Calculated properties

compound	space group	system	functional	remark	result
O loss from IrO(MeC(NMe)2)* on Ir(111) giving Ir(MeC(NMe)2)* + O*	-	Me-amd: N,N'-dimethylacetamidinate	harmonic transition-state theory on r²SCAN+rVV10//rev-vdW-DF2	the same calculation in rev-vdW-DF2 missed its lab check on barriers; the barrier may be far too high, as the path may not begin at the reactant's lowest pose	base-10 logarithm of the forward reaction rate constant in s⁻¹ at 200 °C 1.8; base-10 logarithm of the forward reaction rate constant in s⁻¹ at 300 °C 4.0; base-10 logarithm of the forward reaction rate constant in s⁻¹ at 400 °C 5.6; log₁₀(k_−1/s⁻¹), reverse step, per site with θ = 1 for each reacting adsorbate, T = 300 °C 5.4
a-HfO2 with an OH site density of 6.7 sites/nm²	-	reaction O-H* + HfI4 → O-HfI3* + HI at a full inhibitor layer of acetylacetone (enol) (bound by Hacac + OH* → C5H7O2* + H2O; 3.3 per nm²), less one molecule per cell,, 1.19 nm² cell, gas at 10 Pa	transition-state theory on ωB97M-V//r²SCAN+rVV10	not checked against measurements; an unconfirmed saddle; one patch of a glass that a learned potential made; the separated products may be too high; with estimated vibrations	log10 of the net rate per site in s⁻¹ at 150 °C, ignoring competing reactions -2.9; log10 of the net rate per site in s⁻¹ at 250 °C, ignoring competing reactions 0.1; log10 of the net rate per site in s⁻¹ at 350 °C, ignoring competing reactions 2.1
aqueous conversion of [In(C2H3N3)(OH)(H2O)4]²⁺ (octahedral, singlet, ligand bound by 1 ring N, protonated at ring N) to [In(C2H3N3)(OH)(H2O)5]²⁺ (pentagonal bipyramidal, singlet, ligand bound by 1 ring N, protonated at ring N)	-	balanced by liquid water; ligand, in any protonation state: 1,2,3-triazole	r²SCAN-D4/SMD//B3LYP-D4 with no outer waters	not checked against measurements	standard Gibbs free energy change at 25 °C 15.4 kJ/mol
step acac + O → CH3C(O)CC(CH3)O + OH with all species adsorbed on molybdenum (110)	-	acac: acetylacetonate	harmonic transition-state theory on RPBE//rev-vdW-DF2	-	200 °C forward rate constant per site at unit coverages, log10(k/s⁻¹) -3.1; 300 °C forward rate constant per site at unit coverages, log10(k/s⁻¹) -0.2; 400 °C forward rate constant per site at unit coverages, log10(k/s⁻¹) 1.8; log₁₀(k_−1/s⁻¹), reverse step, per site with θ = 1 for each reacting adsorbate, T = 300 °C 3.6
α-cristobalite SiO2(101) terminated by 4.9 non-geminal single silanol groups per nm²	-	reaction O-SiMe2(NMe2)* + H2O → O-SiMe(NMe2)(OH)* + CH4 (co-reactant's ligand exchange; following O-H* + SiMe2(NMe2)2 → O-SiMe2(NMe2)* + HNMe2; the grafted Si is bonded to one O of the surface), 1.63 nm² cell	HSE06-D3(BJ)//r²SCAN+rVV10	not checked against measurements	E_ads before reaction (negative = bound) -0.74 eV; E_rxn (separated products vs. separated reactants) -1.03 eV; ΔE_rxn from the separated reactants to the separated products, at the most favourable site found -1.29 eV; reaction energy ΔE, separated reactants → adsorbed products (before desorption) -1.22 eV; ΔE_des of the gaseous product 0.19 eV
rhombohedral AlLaO3	R-3c, no. 167	interstitial hydrogen atom (H(i)), in its lowest form at each charge	HSE06	rough, as the host's stress is far from linear; not checked against measurements	defect relaxation volume in charge state +1 at EF = E_VBM 4.1 Å³; relaxation volume for q = +1, EF at the CBM 2.7 Å³; strain derivative of the defect formation energy, dE_f/dε, for biaxial tension in the (001) plane, q = +1, EF at the VBM -87 meV/%; lowest slope of formation energy vs. tensile strain among defect orientations, uniaxial stress along [100], charge +1, Fermi level at the valence band maximum -55 meV/%; max ∂E_form/∂ε for [100] uniaxial stress, tension positive, maximum taken over orientations, charge state q = +1, εF = VBM 46 meV/%
amorphous 1:1:4 indium-gallium-zinc oxide	-	O atom (neighbours In at 2.05 Å (which has 4 O), In at 2.25 Å (6 O), In at 2.27 Å (6 O), Zn at 2.28 Å (4 O); 1.96 Å from the defect) at an O vacancy (charge +2; the missing O was bonded to 1 In and 3 Zn; nearest metals Zn at 1.9 Å, Zn at 2.1 Å, In at 2.2 Å, Zn at 2.5 Å and Zn at 3.6 Å), 1 eV broadening, energy scale calibrated to ZnO's measured peak	r²SCAN with a full core hole	not checked against measurements; a learned potential made the glass	O K-edge XAS peak cross-section (1st of 2 peaks) 1.02 Mb; σ_peak (O K-edge, 2nd of 2 peaks) 0.63 Mb
gas-phase reaction Ba(NEtMe)2 → Ba(NEtMe) + NEtMe	-	-	ωB97M(2)//PBE0-D3(BJ)	not checked against measurements	bond-breaking enthalpy at 298 K 256.5 kJ/mol
product complex of the gas-phase reaction Al(CH3CH(CH3)O)(CH3)2 + SiH3OH → Al(OSiH3)(CH3)2 + CH3CH(CH3)OH	-	singlet; second reactant: a molecular model of a lone silanol, in its smallest model; surface modeled: silica	ωB97X-D3(BJ)	-	r_H–O (bond formed during the reaction) 0.97 Å; H–O Mayer BO (bond made in the reaction) 0.91
gas-phase dissociation ZnMe2(PH3)⁺ → ZnMe2 + PH3⁺	-	-	ωB97M-V//ωB97X-D3(BJ)	not checked against measurements	ΔE_diss(0 K) 1.85 eV
CH2C* → CH2* + C* on the Si/Ti-terminated C54-TiSi2(131) surface (a < b < c)	-	-	optB88-vdW//rev-vdW-DF2	not checked against measurements; the surface itself rearranges	reaction energy E_rxn, non-interacting separate adsorbates 0.36 eV
HF-induced splitting of GeH2(SiH3)-OH (SiGe model cluster) at its Ge–O bond under aqueous conditions	-	3 further explicit waters, etchant at 1 mol/L, associative path	PBE0-D3(BJ)/SMD//B3LYP-D4	this method missed its lab check	Gibbs free energy barrier at 25 °C (largest rise from the reactants or any preceding minimum) 60.9 kJ/mol; log10(k_Eyring/s⁻¹) per bond at 25 °C with 1 mol/L etchant 2.1
atomic iodine adsorbed on the Si-terminated (210) surface of HfSi (b < c < a setting)	-	-	detailed balance with unit sticking on RPBE//rev-vdW-DF2	the same calculation in rev-vdW-DF2 missed its lab check on binding energies	lg(k_des/s⁻¹) at T = 200 °C -12.0; lg(k_des/s⁻¹) at T = 300 °C -7.5; lg(k_des/s⁻¹) at T = 400 °C -4.3
reaction Ru(dmbd)(CO)3* → Ru(dmbd)(CO)2* + CO* on Ru(0001) precovered with 0.6 dmbd per nm²	-	1.59 nm² cell, dmbd: 2,3-dimethylbutadiene	harmonic transition-state theory on rev-vdW-DF2	this method missed its lab check on clean surfaces' barriers; a ligand is bound by another atom than usual; may be too fast, as any rise to the separated fragments isn't counted	base-10 logarithm of the forward reaction rate constant in s⁻¹ at 200 °C 10.2; base-10 logarithm of the forward reaction rate constant in s⁻¹ at 300 °C 10.6; base-10 logarithm of the forward reaction rate constant in s⁻¹ at 400 °C 10.9
aqueous C2H6O7P2²⁻ ion	-	singlet, protonated at alcohol O and phosphoryl O ×2; ligand, in any protonation state: 1-hydroxyethane-1,1-diphosphonate	B3LYP-D4/C-PCM with no outer waters	-	O–H bond length for the most positively charged H 0.972 Å; E_ZPE 276.3 kJ/mol
polar Pca2₁ phase of HfO2 with 12.5 cat.% La and F on 6.25% of anion sites	-	stress-free, one quasi-random Hf28La4O60F4 cell, uniform polarization reversal through the tetragonal structure	PBEsol	the same calculation in r2SCAN+rVV10 missed its lab check; the tetragonal structure is distorted; real films switch at far lower fields	Ec (intrinsic, max. path slope, forward) 16.8 MV/cm; intrinsic Ec from the steepest slope of the path (backward) 9.7 MV/cm
e + SF5Br → Br + SF5+ + 2e (dissociative ionization, gas phase)	-	-	B2GP-PLYP-D3(BJ)//ωB97X-D3(BJ)	not checked against measurements	minimum energy thermochemically required for the reaction at 0 K 11.46 eV
amorphous oxide of Ga and Zn in the atomic ratio 1:1	-	Ga atom (bonded to 5 O; 2.44 Å from the defect) at interstitial H (charge -1; as H on metal; nearest metals Zn at 1.6 Å, Ga at 2.2 Å, Ga at 2.4 Å, Ga at 2.9 Å and Ga at 3.0 Å)	r2SCAN	such values missed their lab check; a learned potential made the glass; usually not the lowest form at this charge	C_Q(⁷¹Ga) 21.6 MHz; electric-field-gradient (EFG) asymmetry η 0.49
an isolated pair of neutral Cs and Lu atoms	-	lowest electronic state found, relative to the separate atoms	scalar-relativistic MP2	not checked against measurements	interatomic potential at 2 Å 8.328 eV; interatomic potential at 2.4 Å 2.620 eV; interatomic potential at 2.6 Å 1.527 eV; interatomic potential at 2.8 Å 0.922 eV; interatomic potential at 3 Å 0.582 eV; interatomic potential at 3.25 Å 0.384 eV
model 2 of the a-SiO2/a-InGaZnO4 interface with a nearby oxygen vacancy	-	1.2 Å into the amorphous InGaZnO4 from interface 1, total charge 0, reaction: the O vacancy + H2 → 2 H on its cations	HSE06	one path at one site in one model; an end point may not be fully relaxed; not checked against measurements	energy of the initial state with respect to the neutral site plus free H2 0.23 eV; saddle-point energy relative to the neutral site and H2 at infinite separation 1.33 eV
gaseous GaMe3(PMe3)	-	-	PBE0-D3(BJ)	-	r(Ga-C) between the central atom and the ligand 1.991 Å; r(Ga-P) between the central atom and the ligand 2.486 Å; central Ga atomic charge from intrinsic atomic orbitals 0.65 e; Bader charge of the central Ga atom 1.27 e
single N-for-O substitution in an amorphous oxide with cation composition In:Ga:Zn = 1:3:2	-	-	HISS	a learned potential made the glass; not checked against measurements, and a related check on crystals missed; a single hole may be bound too weakly	standard deviation of the ε(+1/0) transition level across defect sites 0.54 eV; standard deviation of the ε(0/-1) transition level across defect sites 0.38 eV; site-to-site spread (1σ) in the (+1/0) defect level position above Ev 0.53 eV; site-to-site spread (1σ) in the (0/-1) defect level position above Ev 0.39 eV
gas-phase reaction [LaMe3]2 → 2 LaMe3	-	-	ωB97M-V//PBE0-D3(BJ)	not checked against measurements	dissociation enthalpy ΔH at 298 K 228.0 kJ/mol; G(products) − G(reactants) at 298 K and 1 bar 171 kJ/mol; G(products) − G(reactants) at 500 K and 1 bar 133 kJ/mol; G(products) − G(reactants) at 700 K and 1 bar 96 kJ/mol
SnO2 (tetragonal, P42/mnm) with 1.04% F occupancy of the O site (5.7×10²⁰ cm⁻³)	-	periodic array of neutral dopants, at the undoped r2SCAN lattice, site symmetry mm2	r2SCAN	not checked against measurements	average F nearest-neighbor distance 2.201 Å; minimum nearest-neighbour distance of F 2.178 Å; d_max(F–NN) 2.212 Å; distance of F from the ideal lattice position 0.02 Å; average first-nearest-neighbor (1NN) distance at the host site prior to substitution 2.064 Å
amorphous oxide of In and Zn in the atomic ratio 5:1	-	O atom (neighbours In at 2.05 Å (which has 5 O), In at 2.11 Å (6 O), In at 2.12 Å (6 O)), defect-free, quenched sample 1	LAK ΔSCF on r²SCAN geometries	not checked against measurements; a learned potential made the glass	O 1s binding energy relative to the average for oxygen in the defect-free film -0.09 eV
Co–Xe pair (neutral atoms, isolated)	-	lowest electronic state found, spin-unrestricted	scalar-relativistic r²SCAN	-	net number of unpaired electrons at 0.7 Å 1; net number of unpaired electrons at 0.8 Å 1; net number of unpaired electrons at 0.9 Å 1; net number of unpaired electrons at 1 Å 1; net number of unpaired electrons at 1.1 Å 1; net number of unpaired electrons at 1.2 Å 1
H interstitial in amorphous Ga-Zn-O (Ga:Zn = 2:1)	-	mean over 10 sites with 1 Ga around the site	HSE06	a learned potential made the glass; not checked against measurements; in r2SCAN it would probably ionise first at some sites	Ea,min of a single metal-to-metal H hop, q = -1 0.83 eV
NH2⁺ formation by elimination of neutral SnCl3 from gas-phase SnCl3(NH2)⁺	-	-	ωB97M-V//ωB97X-D3(BJ)	not checked against measurements	ΔE_diss(0 K) 4.42 eV
4H-SiC	-	vacancy–vacancy complex (VSi–VC), 4H polytype, charge -1, spin 1/2, on the quasi-cubic site of C and the quasi-cubic site of Si, about Cs symmetry, nucleus: C with 3 Si at 1.78 to 1.81 Å, 3.31 Å from the atom with the most spin, mean of 2 alike	PBEsol on HSE06 geometries	a mean over unlike nuclei or directions	carbon-13 contact hyperfine coupling 24.1 MHz; anisotropic ¹³C HFC A_aniso (A∥ = A_iso + 2A_aniso) 10.6 MHz; spin density integrated over the atom's Voronoi cell 0.122 electrons
clean MgO(100) surface	-	Cl atom (bonded to Zr, and to Mg of the surface; one of 4 alike) of intact adsorbed ZrCl4, coverage 0.71 per nm²	r²SCAN+rVV10	a bond of the surface opens	d_Cl-Zr 2.45 Å; adsorbate–surface Cl–Mg bond length 2.73 Å; height above the topmost non-hydrogen atom of the adsorbate-free surface 2.8 Å
isolated slab with 4 metal-atom layers built from bulk ferroelectric Pca21 Hf0.5Zr0.5O2 in the (011) orientation	-	polar axis c, Hf and Zr in alternate planes, 1×2 cell, with 1 × (O²⁻ added on the positive face and O²⁻ taken off on the negative face) per 75 Å² cell, faces named by its polarization as cut	r²SCAN+rVV10	not checked against measurements; the film left that phase as it relaxed, and what it became depends on the search	excess stress per surface in the direction of the 5.25 Å cell edge (positive values tensile) -2.34 N/m; excess in-plane normal force per unit width per face perpendicular to the 5.25 Å cell edge (positive in tension) 3.24 N/m; magnitude of the excess stress σxy per face (x along the 5.25 Å cell edge) 0.08 N/m
self-trapped holes (peroxide, charge state +2) in amorphous In-Zn-O (In:Zn = 1:5)	-	on atoms within a few Å of an O site at the top of the valence band, originally bonded to Zn at 1.89 Å, Zn at 1.91 Å, Zn at 1.93 Å, Fermi level at the conduction band minimum, against the perfect film	HISS	a learned potential made the glass; not checked against measurements, and a related check on crystals missed; one site in one model	E_form, charge state +2 4.30 eV